DFT results

crystal & space group & system & functional & calculated smallest valence-to-conduction band gap at the same k-point [eV] \\
\hline
Sn3Ge3Se5Te & #99 & biaxially strained by -1.6% in the (001) plane & r²SCAN & 0.374 \\